Simulation summary

crystal & space group & system & functional & remark & result \\
\hline
atomic Cl adsorbed on N/Ti-terminated TiN(100) & - & - & rev-vdW-DF2 & this method missed its lab check & Ead (negative = bound) -3.96 eV; formation energy referenced to gas-phase HCl and H2 -1.68 eV \\
[MoF(OH)3(H2O)2]− in water & - & octahedral coordination, spin quartet & ωB97M-V/SMD//B3LYP-D4 with no outer waters & - & Wiberg bond order of the Mo–F bond 0.47; smallest Mo–O(hydroxide) Wiberg bond index (WBI) 0.48; highest WBI among the Mo–OH bonds 0.57; min. Mo–O(aqua) Wiberg bond order (WBO) 0.24; highest WBI among the Mo–H2O bonds 0.26 \\
PtSi thermal ALD (Pt(CH2CHCH2)2 → SiH3N(CH3)2 pulse sequence) on PtSi(011) (Si-terminated, b < a < c) & - & doses: 10 Pa for 2 s then 100 Pa for 10 s, with 5 s purges & a mean-field microkinetic model on RPBE//rev-vdW-DF2 (worse than guessing on published processes) & this model missed its lab check; growth from the precursor alone may be false; the model has no sink for the precursor's carbon, so any that stays limits growth; saturation is unsure, as dense layers rebuild the surface; no growth of PtSi, with solid C favoured; that may be false, as this functional puts deposition too far uphill; not yet steady & net Pt growth per cycle at 300 °C 0.084 atoms/nm²; net Si growth per cycle at 300 °C 0.082 atoms/nm²; net Pt growth per cycle at 400 °C 0.051 atoms/nm²; net Si growth per cycle at 400 °C 0.051 atoms/nm² \\
Co & P63/mmc & cleavage through a sheet of Al on Co sites in the (0001) plane, 4.78 Al per nm² or 1 per 4 primitive cells of the plane, neutral cell, cut between atomic planes 1.98 Å apart & DFT (PBEsol) & - & traction at a rigid opening displacement of 0.25 Å 27.2 GPa; traction at a rigid opening displacement of 0.45 Å 33.9 GPa; traction at a rigid opening displacement of 0.54 Å 34.4 GPa; traction at a rigid opening displacement of 0.65 Å 33.7 GPa; traction at a rigid opening displacement of 0.9 Å 28.8 GPa; traction at a rigid opening displacement of 1.4 Å 16.7 GPa \\
zinc-blende GeSi & - & potassium substituting for silicon (KSi) & DD-RSH-CAM & a further charge may be stable & highest stable charge state 1 e \\
the aqueous cleavage of the Si-O bond of Si(CH3)3-OSi(OH)3 (a cluster model of a silylated oxide or low-k film) by HF2⁻ & - & 3 further explicit waters, etchant at 1 mol/L, associative path & DLPNO-CCSD(T)/CBS//B3LYP-D4 plus ωB97M-V/SMD solvation & this method missed its lab check; in ωB97M-V/SMD it lies below a neighboring minimum, so is no barrier from that side & Gibbs free energy of the first transition state (Si-F bond formation and 2 H transfers) relative to the separated reactants at 25 °C 91.0 kJ/mol; ΔG_TS2 (Si-O breaking + H transfer, T = 25 °C, relative to the free reactants) 79.2 kJ/mol \\
amorphous InGaZnO4 quenched at 3 K/ps & - & Ga atom (bonded to 4 O; 2.57 Å from the defect) at interstitial H (charge +1; as a hydroxyl; nearest metals Zn at 2.4 Å, Zn at 2.4 Å, In at 2.5 Å, Ga at 2.6 Å and Ga at 2.9 Å) & r2SCAN meta-GGA & such values missed their lab check; a learned potential made the glass; includes a lasting rearrangement of the glass & C_Q (e²qQ/h) of ⁷¹Ga -13.9 MHz; EFG tensor asymmetry 0.73 \\
the gas-phase dissociative ionization e⁻ + VCl3(SMe) → VCl2(SMe)⁺ (rearranged) + Cl + 2 e⁻ & - & - & PBE0-D3(BJ)//ωB97X-D3(BJ) & not checked against measurements & Eth (thermochemical, 0 K) 11.82 eV \\